Simulation summary

According to DFT-r2SCAN, a (001) slab of Ba₂Ag₂S₂Se in #12 (film thickness 11.9 Å) has a valence band maximum below the vacuum level of 4.47 eV.

According to DFT-PBEsol, YPd in #11 (remark: doubtful: it relaxed to a cell whose proportions differ from the given one's by over 8%) has a V/N of 21.6 Å³ per atom.

At the DFT-HSE06 level, ordered SrTe₀.₅Se₂.₅ in #35 shows a median optical transition energy E_med of 4.701 eV and an enthalpy of mixing ΔH_mix from the P-421m end members SrTe₃ and SrSe₃ of -24.63 meV per atom.

At the SevenNet-l3i5 (machine-learned potential) level, FeGa₂Al₆ in #189 shows a lowest optical phonon frequency at Γ (imaginary shown as negative) of 67.58 cm^-1.

According to vdW-DF-C09, a (001) slab of Fe₄Pt₃Pd₂ in #12 (film thickness 15.3 Å) has a DOS within ~0.2 eV of E_F of 0.882 states/eV per atom, a spin polarisation near the Fermi level of -64.14 % and a largest on-site spin moment of 3.215 Bohr magnetons.

According to DFT-r2SCAN, a (100) slab of CaGa₄ in #139 (film thickness 8.6 Å) has a calculated band gap of 0.00 eV.

According to DFT-HSE06, a (100) slab of CuZrP₂ in #129 (film thickness 5.3 Å) has a DOS within ~0.2 eV of E_F of 0.351 states/eV per atom.

At the DFT-r2SCAN level, a (110) slab of Au₆CuIn₂ in #136 (film thickness 12.5 Å) shows a DOS within ~0.2 eV of E_F of 0.318 states/eV per atom.